| Crystal | Symmetry | System | Theory | Remark | Result |
|---|---|---|---|---|---|
| GaN | - | Fe–In complex (Fe_Ga–In_Ga), charge +1, spin 2, about Cs symmetry, nucleus: Fe with 4 N at 1.89 to 1.94 Å, part of the defect and with the most spin | HSE06 | transition-metal guests' couplings missed their lab check; the orbital term is left out, and may be large | isotropic ⁵⁷Fe hyperfine coupling a -14.3 MHz; axial ⁵⁷Fe hyperfine coupling b (A∥ = a + 2b) 0.81 MHz |
| W2N | I41/amd | interstitial Cr | PBEsol on r2SCAN geometries | not checked against measurements; the host's order may not be its lowest | solution energy (against bulk Cr) 5.33 eV |
| oxygen vacancy (V_O) in the vicinity of the β-Ga2O3(010)/amorphous SiO2 interface | - | layer: amorphous SiO2, distance from interface 1: 0.4 Å, bonded atoms: 2 Ga + 1 Si | HSE06 | one site in one model; not converged with the cell's size; this method missed its lab check | transition level above valence band of β-Ga2O3 (+2/0) 3.10 eV; transition level below conduction band of β-Ga2O3 (+2/0) 1.10 eV; transition level above valence band of amorphous SiO2 (+2/0) 3.62 eV; transition level below conduction band of amorphous SiO2 (+2/0) 3.85 eV |
| amorphous InGaZnO_x (In/Ga/Zn molar ratio 4/1/1) | - | Ga atom (bonded to 4 O; 2.44 Å from the defect) at an O vacancy with one H 4.0 Å away (charge -1; as H on metal; the missing O was bonded to 4 In; the metals nearest to the vacant site are In at 1.7 Å, In at 1.9 Å, In at 2.0 Å, Zn at 3.7 Å and Ga at 3.8 Å) | LAK on r2SCAN geometries | such values missed their lab check; a learned potential made the glass; metals trap two of the electrons, and in HSE06 such forms are almost never as stable as charge +1 | quadrupole coupling C_Q of ⁷¹Ga 14.7 MHz |
| Cl-exchanged α-quartz SiO2(0001) (9.7 geminal silanols per nm², 9.7 OH→Cl exchanges per nm²) | - | one impact of a neutral 25 eV Ar atom, θ = 0°, impact point 0.1 Å from the uppermost Si atom, impact parameter 1.31 Å to an Cl at +1.5 Å and 0.10 Å to an Si at 0 Å relative to the top, Ts = 0 K, depth positive below the highest host atom, negative above | r2SCAN molecular dynamics | one trajectory, not a mean | kinetic energy of the slab (at 1.2 fs) 0.00 eV; kinetic energy of the slab (at 7.1 fs) 0.00 eV; kinetic energy of the slab (at 13 fs) 0.01 eV; kinetic energy of the slab (at 19 fs) 0.36 eV; kinetic energy of the slab (at 24.1 fs) 2.39 eV; kinetic energy of the slab (at 26.9 fs) 4.44 eV |
| bare a-InGaZnO4 | - | reaction WF6 → WF5* + F* (dissociative adsorption), in-plane supercell area of 1.16 nm² | r2SCAN+rVV10 | this method missed its lab check on barriers; a lower path may exist; one patch of a glass that a learned potential made; other bonds change too | activation barrier (from the start of the path) 0.21 eV; transition-state energy (relative to the separated reactants) -2.25 eV; reverse barrier 0.34 eV |
| Co(acac)3/purge/Si2Cl6/purge/H2/purge thermal ALD cycle for CoSi2 on CoSi2(110) (Co/Si termination) | - | doses: 10 Pa for 2 s then 100 Pa for 10 s then 100 Pa for 10 s, with 5 s purges, acac: acetylacetonate | a mean-field microkinetic model on rev-vdW-DF2 (worse than guessing on published processes) | this model missed its lab check; the model has no sink for the precursor's carbon, so any that stays limits growth; some by-products' volatility is assumed; saturation is unsure, as dense layers rebuild the surface; no growth of CoSi2, with solid SiO2 favoured; that may be false, as this functional puts deposition too far uphill | net Co growth per cycle (400 °C) 0.00 atoms/nm²; net Si growth per cycle (400 °C) 0.00 atoms/nm² |
| reaction Si3H8* + Cl* → SiH3SiH2SiH2* + HCl* on Ni-terminated δ-Ni2Si(100) (axes b < a < c) precovered with 5.7 Cl per nm² | - | in-plane cell area 1.05 nm² | RPBE//rev-vdW-DF2 | an adsorbed state may be short-lived; an adsorbate has partly split; the barrier may be too high, as the path starts above the reactants' lowest state; the layer rearranges into a higher form than its reference, and a lower one may exist; close to its periodic image, so may depend on the cell's size | reverse activation barrier from the separately adsorbed products 2.12 eV |
| gas-phase dissociation Pd(NH2)(acac)⁺ → Pd(acac)⁺ + NH2 | - | acac: acetylacetonato | ωB97M-V//ωB97X-D3(BJ) | not checked against measurements | dissociation energy at 0 K 2.18 eV |
| anatase TiO2 | I41/amd | Ni on Ti's site, charge +1, spin 1/2, about Cs symmetry, nucleus: Ti with 6 O at 1.87 to 2.39 Å, 2.39 Å from the atom with the most spin | PBEsol on HSE06 geometries | hardly checked against measurements for such a metal; a lower, rearranged state exists | isotropic ⁴⁷Ti hyperfine coupling a 1.31 MHz; axial ⁴⁷Ti hyperfine coupling b (A∥ = a + 2b) 0.06 MHz |
| amorphous InGaZnO_x (In/Ga/Zn molar ratio 2/3/1) | - | O atom (neighbours Ga at 1.82 Å (which has 4 O), In at 2.10 Å (6 O), In at 2.17 Å (3 O); 2.78 Å from the defect) at an O vacancy with one H 3.0 Å away (charge 0; as H on metal; the missing O was bonded to 2 Ga and 1 Zn; the metals nearest to the vacant site are Zn at 2.1 Å, In at 2.1 Å, In at 2.5 Å, Ga at 3.2 Å and Ga at 3.6 Å) | HSE06 on r2SCAN geometries | a learned potential made the glass; this form is never the stable one in HSE06 | net s spin on the atom (in its PAW sphere) 0.008 electrons; net p spin on the atom (in its PAW sphere) 0.050 electrons |
| an N dangling bond (backed by two Si and one Ga) with added H near the interface of Si3N4 on the polar faces of Al0.25Ga0.75N | - | 1.4 Å into the amorphous Si3N4 from interface 1, the metal face, (0001), of Al0.25Ga0.75N against Si3N4 | HSE06 | one site in one model; one charge is only metastable; the glass itself may hold the carrier; a lower structure may be missing; involves a charge at which the stack's own anions bond to each other; the defect moves or rebonds away from this site; the carrier is trapped on other atoms nearby; this method missed its lab check | transition level above valence band of Al0.25Ga0.75N (+2/+1) 0.63 eV |
| HfZrO4 | Pc | C on O's site next to Mg on Hf's site, an ordered alloy, in its lowest form at each charge | r2SCAN | not checked against measurements | lowest principal value of the elastic dipole (positive if it expands the crystal) (charge +2, Fermi level at the valence band top) -0.4 eV; middle principal value of the elastic dipole (positive if it expands the crystal) (charge +2, Fermi level at the valence band top) 6.5 eV; highest principal value of the elastic dipole (positive if it expands the crystal) (charge +2, Fermi level at the valence band top) 11.2 eV |
| hafnon (HfSiO4) | - | B–N complex (B_Si–N_O), most favourable atomic arrangement for each defect charge | DD-r2SCAN | the pair may not be bound; not checked against measurements | transition level above valence band (-1/-2) 4.47 eV; pressure coefficient of the transition level's height above the valence band (-1/-2) 12 meV/GPa; pressure coefficient of the transition level's depth below the conduction band (-1/-2) 12 meV/GPa |
| gaseous V(NtBu)Br3 | - | name: tribromo(tert-butylimido)vanadium | binary-encounter-Bethe (BEB) theory on G0W0 levels//ωB97X-D3(BJ) | not checked against measurements | peak total electron-impact ionization cross section 29.5 Å²; electron energy at the peak of the ionization cross section 69 eV |
| the aqueous cleavage of the Si-O bond of Si(CH2CH2CF3)(OH)2-OSiH3 (a cluster model of a low-k film or a silane's monolayer) by water (helped by H3PO4) | - | 3 further explicit waters, etchant at 1 mol/L, associative path | PBE0-D3(BJ)/SMD//B3LYP-D4 | this method missed its lab check | Gibbs energy of the reactant complex relative to the separated reactants (25 °C) 28.1 kJ/mol; Gibbs energy of the first intermediate relative to the separated reactants (adduct, 25 °C) 77.0 kJ/mol; Gibbs energy of the second intermediate relative to the separated reactants (adduct, 25 °C) 91.3 kJ/mol; Gibbs energy of the third transition state relative to the separated reactants (Si-O breaks and H transfer, 25 °C) 90.5 kJ/mol; Gibbs energy of the product complex relative to the separated reactants (25 °C) 39.9 kJ/mol |
| third transition state in the aqueous cleavage of the Ge-Ge bond of GeH(GeH3)(OH)-GeH3 (a cluster model of germanium) by HF with H3O⁺ | - | 3 further explicit waters, etchant at 1 mol/L, its parts already together, associative path; at this point: H transfer | B3LYP-D4/C-PCM | - | Ge-Ge distance (bond to the leaving group) 4.164 Å; magnitude of the imaginary frequency 177 cm-1 |
| bare (110) facet of GaP | - | etch step CHF3(g) → CHF2 (on 1 P) + F (on 1 Ga) (CHF3 breaking its C-F bond), surface area of 1.25 nm² per cell | transition-state theory on r2SCAN+rVV10 | not checked against measurements | log10 of the rate of crossing the barrier in s⁻¹ (from the gas at 1 Torr, per free site, 25 °C) -13.4; log10 of the rate of crossing the barrier in s⁻¹ (from the gas at 1 Torr, per free site, 250 °C) -7.0; log10 of the rate of crossing the barrier in s⁻¹ (from the gas at 1 Torr, per free site, 600 °C) -3.3; log10 of the rate constant of crossing the barrier in s⁻¹ (from the adsorbed state, 25 °C) -8.0; log10 of the rate constant of crossing the barrier in s⁻¹ (from the adsorbed state, 250 °C) 0.3; log10 of the rate constant of crossing the barrier in s⁻¹ (from the adsorbed state, 600 °C) 4.8 |
| [Y(C2H4NO2)2(H2O)4]⁺ dissolved in water | - | dodecahedral, singlet, ligand bound by 2 amine N and 2 carboxyl O; ligand, in any protonation state: glycinate | ωB97M-V/SMD//B3LYP-D4 with no outer waters | - | HOMO energy -10.056 eV; LUMO energy (may be a diffuse state) 0.438 eV; continuum solvation energy -541.5 kJ/mol; dipole moment (about the center of mass) 29.63 D |
| pristine (-111) facet of m-ZrO2 | - | surface Zr atom (bonded to 6 O, and to O of the adsorbate; 1.4 Å below the adsorbate-free surface's top heavy atom; one of 2 alike) beside reacted CF3COOH (split into C2F3O2 (on Zr) and H (on O)), adsorption density 0.75 nm⁻² | r2SCAN on r2SCAN+rVV10 geometries | other products may be lower | Bader charge of Zr (ground state) 2.66 e; Bader charge of Zr (with the core hole, counting its charge) 2.71 e; range of the initial-state Zr 3d5/2 shifts over the like atoms (highest less lowest) 0.17 eV |
| joint HF–H3PO4 attack on the Si-O bond of Si(OH)2F-OH in water | - | with 3 extra water molecules treated explicitly, 1 mol L⁻¹ preassembled etchant, via an associative pathway | LC-ωPBE-D3(BJ)/SMD//B3LYP-D4 | this method missed its lab check; the change with temperature is unreliable | log10 of the Eyring rate per bond in s⁻¹ (80 °C, 1 mol/L of preassociated etchant) 4.3; log10 of the Eyring rate per bond in s⁻¹ (160 °C, 1 mol/L of preassociated etchant) 3.9 |
| HCHO on the (110) surface of molybdenum precovered with 10.7 oxygen atoms per nm² | - | in-plane cell area 1.12 nm² | RPBE//rev-vdW-DF2 | the same calculation in rev-vdW-DF2 missed its lab check on clean surfaces; the layer has a lower arrangement that the search missed | adsorption energy (negative if bound) -1.12 eV |
| clean (0001) surface of β-Si3N4 | - | S atom (in F2S; bonded to 2 F, and to 2 N of the surface) of reacted SF6 (split into F2S (on N) and 4 × F (on Si)), adsorption density 0.67 nm⁻² | r2SCAN on r2SCAN+rVV10 geometries | the surface is metastable, as it has a lower form; other products may be lower | Bader charge of S (ground state) 3.52 e; Bader charge of S (with the core hole, counting its charge) 2.15 e; adsorbate's gain of Bader electrons with the core hole (which overstates the charge transfer) 1.81 |
| amorphous gallium-zinc oxide (1:1 Ga:Zn) | - | hydroxyl's O at interstitial H (charge +1) | HSE06 on r2SCAN geometries | such values missed their lab check; a learned potential made the glass; some sites include a lasting rearrangement of the glass | size of the quadrupole coupling C_Q of ¹⁷O (mean over the 9 sites where it's bonded to 1 Ga and 2 Zn) 4.85 MHz; size of the quadrupole coupling C_Q of ¹⁷O (mean over the 5 sites where it's bonded to 3 Zn) 5.76 MHz |
| P substituting for Mo at the coincidence interface of tetragonal MoSi2(110) with Si-terminated 3C-SiC(111) | - | substituting on the most open Mo site, one solute atom per 0.71 nm², matched at 4:9 surface cells, rotated by 0.1°, SiC strained by -2% and -2.3% | r2SCAN | not checked against measurements; an idealized interface, with no sites tried inside the SiC | segregation energy from a substitutional site in bulk MoSi2 (negative if bound) -3.48 eV |
| Si | - | Ge–Si complex (Ge_Si–Si_i), total magnetic moment 1 μB for q = +1 and 0 μB for q = 0, metastable configuration at q = 0 | r2SCAN | one charge is never the lowest (negative U); it has rearranged away from the named sites; one vibration describes it poorly; such values missed their lab check | Huang Rhys factor (charge +1, from the geometry of charge 0) 20; effective phonon energy (charge +1, along the +1/0 configuration coordinate) 18 meV; Huang Rhys factor (charge 0, from the geometry of charge +1) 16; effective phonon energy (charge 0, along the +1/0 configuration coordinate) 12 meV; emission width at 0 K (electron capture at charge +1) 0.08 eV |
| sixth transition state in the aqueous cleavage of the Si-N bond of SiF2-NH in the ring SiF2NH(SiH2NH)2 (a cluster model of silicon nitride) by water (helped by H3PO4) | - | 3 further explicit waters, etchant at 1 mol/L, associative path; at this point: H transfer | B3LYP-D4/C-PCM | - | Si-N distance (bond to the leaving group) 1.793 Å; magnitude of the imaginary frequency 965 cm-1 |
| amorphous InGaZnO_x (In/Ga/Zn molar ratio 1/3/6) | - | Zn atom (bonded to 4 O; 2.82 Å from the defect) at interstitial H (charge -1; as H on metal; nearest metals Zn at 1.6 Å, Zn at 1.7 Å, Zn at 2.8 Å, Zn at 2.8 Å and Ga at 2.9 Å) | LAK on r2SCAN geometries | such values missed their lab check; a learned potential made the glass; usually not the lowest form at this charge; includes a lasting rearrangement of the glass | quadrupole coupling C_Q of ⁶⁷Zn 26.3 MHz |
| reaction of RuCl2(CO)3 with CH3OH to form Ru(CH3O)Cl(CO)3 and HCl in the gas phase | - | - | transition-state theory with Eckart tunneling on r2SCAN-D4//ωB97X-D3(BJ) (ωB97X-V for some structures) | the same calculation in ωB97M-V missed its lab check on rates; the pair may be trapped as a complex | log10 of the rate constant in cm³ molecule⁻¹ s⁻¹ (100 °C, high-pressure limit) -17.2; log10 of the rate constant in cm³ molecule⁻¹ s⁻¹ (200 °C, high-pressure limit) -16.5; log10 of the rate constant in cm³ molecule⁻¹ s⁻¹ (300 °C, high-pressure limit) -16.1; log10 of the rate constant in cm³ molecule⁻¹ s⁻¹ (400 °C, high-pressure limit) -15.7 |
| C | Fd-3m | Mn on C's site, charge 0, spin 1/2, about D2d symmetry, nucleus: C with 4 C at 1.54 Å, 3.57 Å from the atom with the most spin, mean of 2 alike | r2SCAN on HSE06 geometries | in a test radical the isotropic part was over 25% off the all-electron value | isotropic ¹³C hyperfine coupling a 0.32 MHz; axial ¹³C hyperfine coupling b (A∥ = a + 2b) 0.52 MHz |
| ZrSi2 | Cmcm | vacancy-assisted Au migration, Zr-site substitution with a V_Zr partner, c < a < b setting | r2SCAN | - | Bader charge of Au (at the transition state) -1.35 e; magnetic moment of Au (at the transition state) 0 μB; relaxation volume (at the transition state) 9.7 Å³; shortest Au-Si distance (at the transition state) 2.34 Å; shortest Au-Zr distance (at the transition state) 2.88 Å |
| Al2O3(0001) (α phase, bare surface) | - | gain peak (mostly the symmetric C-H stretch of CH3 bonded to Si) in the infrared difference spectrum (after less before, reacting groups only, field normal to the surface, 20 cm-1 line width) of the step SiMe3Cl → SiMe3* + Cl*, in-plane cell area of 1.4 nm² | r2SCAN+rVV10 | such values missed their lab check in r2SCAN+rVV10; other bonds also changed, which the equation doesn't show; the product may have lower forms | harmonic wavenumber 3022 cm-1 |